Formula; Space group; Case; Theory; Result
rock-salt barium sulphide; Fm-3m, #225; biaxially strained by -1% in the (001) plane; PBEsol on HSE06 bands+SOC; "direction-averaged μe at room temperature 42.94 cm²/(V s); electron mobility μn (avg. in strained plane, T = 300 K) 42.75 cm²/(V s); mobility of electrons along the normal to the strained plane at room temperature 43.33 cm²/(V s)"
AlGa2N3; I-4m2, #119; -; PBEsol on HSE06 bands+SOC; "direction-averaged μe at room temperature 1218 cm²/(V s); μn (⊥ c, T = 300 K) 1212 cm²/(V s); electron mobility parallel to c at room temperature 1230 cm²/(V s); direction-averaged hole drift mobility at room temperature 68.96 cm²/(V s); μh in the basal plane at room temperature 72.74 cm²/(V s); c-axis μp at room temperature 61.40 cm²/(V s)"